First-principles data

Within r2SCAN+rVV10 on r2SCAN geometries, an extra Ir atom in amorphous TiO2 (charge +1, mean over cells) (remark: not checked against measurements; a learned potential made the glass) is found to have a diffusion barrier for 10 Å of travel starting at the global-minimum site of 2.50 eV. an isolated Rh atom dissolved in bond-switching-generated amorphous SiO2 of standard density (charge state q = 0, arithmetic mean over cells) was studied in DFT-r2SCAN (remark: not checked against measurements; the glass is a bond-switching model), where its diffusion barrier for 10 Å of travel starting at the global-minimum site equals 1.22 eV.